According to r²SCAN+D3(BJ), GaTlSeTe (P-6m2) has a ρ_calc of 6.589 g cm⁻³, an avg. NN distance rNN of 2.665 angstrom, a lattice parameter a of 4.068 angstrom, a length of lattice vector c of 16.91 angstrom and an average distance from the Tl site to its 4 nearest neighbors of 2.838 angstrom.
At the DFT (r2SCAN) level, GaAl₂P₃ (gallium aluminum phosphide) (P3m1) shows a ρ_calc of 2.938 g cm⁻³, an avg. NN distance rNN of 2.365 angstrom, a lattice parameter a of 3.864 angstrom, a length of lattice vector c of 18.93 angstrom and an average distance from the P site to its 4 nearest neighbors of 2.366 angstrom.
According to DFT-PBEsol, Si₄SO₇ (R3) has a ρ_calc of 3.914 g cm⁻³, an avg. NN distance rNN of 1.781 angstrom, a lattice parameter a of 7.174 angstrom, a length of lattice vector c of 7.321 angstrom and an average distance from the Si site to its 7 nearest neighbors of 2.060 angstrom.
According to DFT (r2SCAN), ordered Mg₀.₅Zn₀.₅LaIn (Immm) has a ρ_calc of 5.974 g cm⁻³, an avg. NN distance rNN of 3.049 angstrom, a lattice parameter a of 4.408 angstrom, a lattice parameter b of 4.645 angstrom, a length of lattice vector c of 16.21 angstrom and an average distance from the In site to its 9 nearest neighbors of 3.169 angstrom.
At the DFT (r2SCAN) level, intermetallic WSn₂ (Fddd) shows a ρ_calc of 11.16 g cm⁻³, an avg. NN distance rNN of 2.828 angstrom, a lattice parameter a of 5.528 angstrom, a lattice parameter b of 9.577 angstrom, a length of lattice vector c of 18.94 angstrom and an average distance from the W site to its 10 nearest neighbors of 2.860 angstrom.
According to hybrid DFT (HSE06), GeSc2Te4 (I-4) has a ρ_calc of 4.226 g cm⁻³, an avg. NN distance rNN of 2.809 angstrom, a lattice parameter a of 6.427 angstrom, a length of lattice vector c of 12.80 angstrom and an average distance from the Sc site to its 4 nearest neighbors of 2.799 angstrom.
According to DFT (r2SCAN), ordered Ti₅Zn₄In₀.₅Ga₀.₅ (I4/mmm) has a ρ_calc of 6.323 g cm⁻³, an avg. NN distance rNN of 2.763 angstrom, a lattice parameter a of 3.986 angstrom, a length of lattice vector c of 39.21 angstrom and an average distance from the In site to its 12 nearest neighbors of 2.896 angstrom.
At the DFT (r2SCAN) level, GeNiSi (Pnma) shows a ρ_calc of 6.276 g cm⁻³, an avg. NN distance rNN of 2.332 angstrom, a lattice parameter a of 6.215 angstrom, a lattice parameter b of 4.350 angstrom, a length of lattice vector c of 6.241 angstrom and an average distance from the Ni site to its 10 nearest neighbors of 2.703 angstrom.
At the DFT (r2SCAN) level, Hf₂Si₂CGe₃ (Cmm2) shows a ρ_calc of 7.249 g cm⁻³, an avg. NN distance rNN of 2.204 angstrom, a lattice parameter a of 5.468 angstrom, a lattice parameter b of 8.369 angstrom, a length of lattice vector c of 6.438 angstrom and an average distance from the Hf site to its 4 nearest neighbors of 2.625 angstrom.
At the DFT (r2SCAN) level, Tl₂BeGeTe₄ (I-42m) (I-42m configuration, 33% heteroatomic pairs) shows a ρ_calc of 6.904 g cm⁻³, an avg. NN distance rNN of 2.744 angstrom, a lattice parameter a of 8.506 angstrom and a length of lattice vector c of 19.96 angstrom.
At the DFT-PBEsol level, Mn2AlInN (P4/mmm) shows a ρ_calc of 6.941 g cm⁻³, an avg. NN distance rNN of 2.143 angstrom, a lattice parameter a of 4.060 angstrom, a length of lattice vector c of 3.856 angstrom and an average distance from the Al site to its 2 nearest neighbors of 1.928 angstrom.
According to DFT-PBEsol, Ag₂AuSb₄ (silver gold antimonide) (C2/m) has a ρ_calc of 8.834 g cm⁻³, an avg. NN distance rNN of 2.814 angstrom, a lattice parameter a of 7.833 angstrom, a lattice parameter b of 4.565 angstrom, a length of lattice vector c of 9.786 angstrom and a β (conventional cell) of 104.8 deg.
At the DFT-PBEsol level, PbVF₆ (lead vanadium fluoride) (R-3) shows a ρ_calc of 4.709 g cm⁻³, an avg. NN distance rNN of 1.920 angstrom, a lattice parameter a of 5.525 angstrom, a length of lattice vector c of 14.89 angstrom and an average distance from the V site to its 6 nearest neighbors of 1.844 angstrom.
At the r²SCAN+D3(BJ) level, TiSn₂S₆ (titanium tin sulfide) (R-3) shows a ρ_calc of 4.000 g cm⁻³, an avg. NN distance rNN of 2.487 angstrom, a lattice parameter a of 6.242 angstrom, a length of lattice vector c of 17.63 angstrom and an average distance from the Ti site to its 6 nearest neighbors of 2.468 angstrom.
At the r²SCAN+rVV10 level, NbWMoSe₆ (niobium tungsten molybdenum selenide) (P3m1) shows a ρ_calc of 7.417 g cm⁻³, an avg. NN distance rNN of 2.552 angstrom, a lattice parameter a of 3.359 angstrom, a length of lattice vector c of 19.40 angstrom and an average distance from the Se site to its 3 nearest neighbors of 2.553 angstrom.
At the DFT (r2SCAN) level, Pb₄Si₇C (P3m1) shows a ρ_calc of 5.817 g cm⁻³, an avg. NN distance rNN of 2.432 angstrom, a lattice parameter a of 4.093 angstrom, a length of lattice vector c of 20.41 angstrom and a mean first-shell distance at the Pb site of 2.593 angstrom.
According to DFT (r2SCAN), Ti₃Si (titanium silicide) (Cmcm) has a ρ_calc of 4.620 g cm⁻³, an avg. NN distance rNN of 2.696 angstrom, a lattice parameter a of 5.417 angstrom, a lattice parameter b of 10.17 angstrom, a length of lattice vector c of 4.480 angstrom and an average distance from the Si site to its 12 nearest neighbors of 2.786 angstrom.
According to DFT (r2SCAN), intermetallic La₃Pt₃Bi₄ (I-43d) (+1% equibiaxial strain in (001)) has a ρ_calc of 11.31 g cm⁻³, an avg. NN distance rNN of 2.940 angstrom, a minimum distance from Bi to its nearest neighbors of 2.858 angstrom, a d_max from Bi to its first coordination shell of 2.879 angstrom and a lattice strain perpendicular to the (001) planes of -1.119 %.
At the DFT (r2SCAN) level, intermetallic CaYAg₂Ga₄ (Amm2) shows a ρ_calc of 6.603 g cm⁻³, an avg. NN distance rNN of 2.734 angstrom, a lattice parameter a of 6.644 angstrom, a lattice parameter b of 4.553 angstrom, a length of lattice vector c of 10.37 angstrom and an average distance from the Ag site to its 9 nearest neighbors of 2.868 angstrom.
According to r²SCAN+D3(BJ), Mo3NbSe8 (P-6m2) has a ρ_calc of 6.739 g cm⁻³, an avg. NN distance rNN of 2.544 angstrom, a lattice parameter a of 3.347 angstrom, a length of lattice vector c of 25.71 angstrom and an average distance from the Nb site to its 6 nearest neighbors of 2.573 angstrom.
According to DFT (r2SCAN), Cd₂ZnO₃ (cadmium zinc oxide) (P-3m1) has a ρ_calc of 7.799 g cm⁻³, an avg. NN distance rNN of 2.262 angstrom, a lattice parameter a of 3.224 angstrom, a length of lattice vector c of 7.999 angstrom and an average distance from the Cd site to its 6 nearest neighbors of 2.345 angstrom.
According to DFT-PBEsol, potassium hexafluoroantimonate (KSbF₆) (Fm-3m) (uniaxially strained by +1.5% along [001]) has a ρ_calc of 2.433 g cm⁻³, an avg. NN distance rNN of 1.995 angstrom, a minimum distance from F to its nearest neighbors of 1.907 angstrom, a d_max from F to its first coordination shell of 1.908 angstrom and an avg. transverse strain εT of -0.103 %. As measured, unstrained KSbF6 (cubic, Ia-3) has a density of 3.457 g/cm³.
According to r²SCAN+D3(BJ), ordered VSe₁.₇₅S₀.₂₅ (P3m1) (↑↓↑↓ spin stacking of (0001) planes) has a ρ_calc of 5.473 g cm⁻³ and an avg. NN distance rNN of 2.410 angstrom.
According to r²SCAN+rVV10, SrGe₂Br₆ (C2/m) has a ρ_calc of 4.141 g cm⁻³, an avg. NN distance rNN of 2.825 angstrom, a lattice parameter a of 17.20 angstrom, a lattice parameter b of 4.177 angstrom, a length of lattice vector c of 8.035 angstrom and a β (conventional cell) of 98.20 deg.
At the DFT (r2SCAN) level, intermetallic Ti₂NbCu₆ (P6/mmm) shows a ρ_calc of 7.970 g cm⁻³, an avg. NN distance rNN of 2.461 angstrom, a lattice parameter a of 7.340 angstrom, a length of lattice vector c of 2.545 angstrom and an average distance from the Nb site to its 14 nearest neighbors of 2.738 angstrom.
According to DFT-PBEsol, DyPd₅Ge₂ (dysprosium palladium germanide) (Immm) has a ρ_calc of 10.43 g cm⁻³, an avg. NN distance rNN of 2.501 angstrom, a lattice parameter a of 3.818 angstrom, a lattice parameter b of 7.177 angstrom, a length of lattice vector c of 9.761 angstrom and an average distance from the Dy site to its 20 nearest neighbors of 3.399 angstrom.
At the DFT (r2SCAN) level, intermetallic NiAuCu₂In₈ (I4/mmm) shows a ρ_calc of 8.527 g cm⁻³, an avg. NN distance rNN of 2.701 angstrom and an average distance from the Ni site to its 8 nearest neighbors of 2.681 angstrom.
At the DFT (r2SCAN) level, BaFeCoP₂ (barium iron cobalt phosphide) (C2) shows a ρ_calc of 5.912 g cm⁻³, an avg. NN distance rNN of 2.403 angstrom, a lattice parameter a of 5.300 angstrom, a lattice parameter b of 15.88 angstrom, a length of lattice vector c of 6.824 angstrom and a β (conventional cell) of 112.8 deg.
At the DFT (r2SCAN) level, Co4AgPd (P4/mmm) shows a ρ_calc of 9.795 g cm⁻³, an avg. NN distance rNN of 2.493 angstrom, a lattice parameter a of 2.632 angstrom, a length of lattice vector c of 11.01 angstrom and an average distance from the Pd site to its 12 nearest neighbors of 2.647 angstrom.
According to DFT (r2SCAN), TiNi6Ga (P4/mmm) has a ρ_calc of 8.707 g cm⁻³, an avg. NN distance rNN of 2.500 angstrom, a lattice parameter a of 3.568 angstrom, a length of lattice vector c of 7.035 angstrom and an average distance from the Ti site to its 12 nearest neighbors of 2.518 angstrom.
At the hybrid DFT (HSE06) level, Ag₂BaSiO₃Se (Cmm2) shows a ρ_calc of 5.765 g cm⁻³, an avg. NN distance rNN of 2.038 angstrom, a lattice parameter a of 7.953 angstrom, a lattice parameter b of 9.362 angstrom, a length of lattice vector c of 7.863 angstrom and a mean first-shell distance at the O site of 1.639 angstrom.
According to DFT (r2SCAN), Hf₂Ta₇C₆ (hafnium tantalum carbide) (P1) has a ρ_calc of 14.34 g cm⁻³, an avg. NN distance rNN of 2.190 angstrom, a lattice parameter a of 5.483 angstrom, a lattice parameter b of 5.484 angstrom, a length of lattice vector c of 7.757 angstrom and a mean first-shell distance at the Ta site of 2.214 angstrom.